At the hybrid DFT (HSE06) level, NaAlSn<sub>2</sub>O<sub>6</sub> (#146) shows an enthalpy of formation of -2.05 eV per atom.

According to r2SCAN+SOC, BaGa<sub>5</sub> (#191) (remark: doubtful: it includes the strain energy of another functional's geometry) has an enthalpy of formation of -0.29 eV per atom.

According to rSCAN, lead metastannate (#140) has an enthalpy of formation of -1.67 eV per atom.

At the hybrid DFT (HSE06) level, Si<sub>7</sub>C (#121) (remark: doubtful: it includes the strain energy of another functional's geometry) shows an enthalpy of formation of 0.09 eV per atom.

At the WC level, CsRbNiCl5 (Imm2) (remark: doubtful: it includes the strain energy of another functional's geometry) shows an enthalpy of formation of -1.33 eV per atom.

According to hybrid DFT (HSE06), Y<sub>2</sub>Nb<sub>2</sub>C<sub>3</sub> (#12) (remark: doubtful: it includes the strain energy of another functional's geometry) has an enthalpy of formation of -0.58 eV per atom.

According to rVV10, VSn<sub>4</sub>Se<sub>10</sub> (#12) has an enthalpy of formation of -0.33 eV per atom.

According to hybrid DFT (HSE06), La2In2Zn2TeSe5 (Pm) has an enthalpy of formation of -1.20 eV per atom.

Experiment gives NiMoO4 (C2/m) a formation enthalpy of -251.3 kcal/mol (298 K). At the DFT (r2SCAN) level, alpha-nickel molybdate shows an enthalpy of formation of -1.84 eV per atom.

According to hybrid DFT (HSE06), Mg6Pd2Cu (P-3m1) (remark: doubtful: it includes the strain energy of another functional's geometry) has an enthalpy of formation of -0.42 eV per atom.

At the PET-OMat-S (machine-learned potential) level, HfNb<sub>2</sub>CN<sub>2</sub> (#107) shows an enthalpy of formation of -1.13 eV per atom.

As measured, Fe3C (Pnma) has a formation enthalpy of 21 kJ/mol (298 K). At the DFT (PBEsol) level, cementite (Fe3C) (Pnma) shows an enthalpy of formation of -0.04 eV per atom.

According to DFT (PBEsol), BaSrPbF6 (Imm2) has an enthalpy of formation of -3.37 eV per atom.

According to rMS-RPBEl, TiNb<sub>2</sub>Ge<sub>2</sub> (#127) (remark: doubtful: it includes the strain energy of another functional's geometry) has an enthalpy of formation of -0.63 eV per atom.

According to DFT (PBEsol), VIn<sub>4</sub> (#229) has an enthalpy of formation of 0.08 eV per atom.

At the hybrid DFT (HSE06) level, W<sub>6</sub>Ag (#12) (remark: doubtful: it includes the strain energy of another functional's geometry) shows an enthalpy of formation of 0.40 eV per atom.

At the SevenNet-l3i5 (machine-learned potential) level, IrNiCu2 (P4mm) shows an enthalpy of formation of 0.11 eV per atom.

According to r2SCAN+D3(BJ), CaHfBr<sub>6</sub> (#51) has an enthalpy of formation of -1.91 eV per atom.

According to DFT (PBEsol), Y3Ga2Sn2 (C2/m) has an enthalpy of formation of -0.76 eV per atom.

At the SevenNet-0 (machine-learned potential) level, Ta<sub>3</sub>TiRu<sub>4</sub> (#229) shows an enthalpy of formation of -0.46 eV per atom.

According to DFT-LDA, lanthanum vanadate (#88) (remark: doubtful: it includes the strain energy of another functional's geometry) has an enthalpy of formation of -3.36 eV per atom.

At the DFT (PBEsol) level, Ba<sub>2</sub>AgCu (#160) shows an enthalpy of formation of -0.12 eV per atom.

According to DFT (PBEsol), Ir<sub>8</sub>Te<sub>9</sub>S<sub>3</sub> (#1) has an enthalpy of formation of -0.12 eV per atom.

At the r2SCAN+rVV10 level, a 2D slab of Ge<sub>2</sub>ZrF<sub>8</sub> (#12) (1 monolayer) shows an enthalpy of formation of -2.95 eV per atom.

At the DFT (r2SCAN) level, Pt<sub>4</sub>BiSb<sub>3</sub>As<sub>4</sub> (#146) shows an enthalpy of formation of -0.51 eV per atom.

According to DFT (PBEsol), Ba2LaRuS2O4 (I4/mmm) (remark: not the ground state) has an enthalpy of formation of -1.97 eV per atom.

According to vdW-DF2, Ir<sub>4</sub>Co<sub>8</sub>NiPt (#5) (remark: doubtful: it includes the strain energy of another functional's geometry) has an enthalpy of formation of 0.06 eV per atom.

At the TM level, Pb<sub>3</sub>GeO<sub>8</sub> (#3) shows an enthalpy of formation of -1.13 eV per atom.

According to r2SCAN+rVV10, TiCoAs (#62) has an enthalpy of formation of -0.81 eV per atom.

According to AM05, Sr<sub>2</sub>Ni<sub>2</sub>SnSi<sub>3</sub> (#8) (remark: doubtful: it includes the strain energy of another functional's geometry) has an enthalpy of formation of -0.53 eV per atom.

According to MS-B86bl, TaWSe<sub>4</sub> (#51) (remark: doubtful: it includes the strain energy of another functional's geometry) has an enthalpy of formation of -0.59 eV per atom.

According to PET-OMAD-S (machine-learned potential), CaAg2In (Fm-3m) has an enthalpy of formation of -0.32 eV per atom.